DFT results

Within r2SCAN+U, monoclinic yttrium nickelate perovskite (element: O) is found to have an energy of a vacancy of O in a face of 1.09 eV.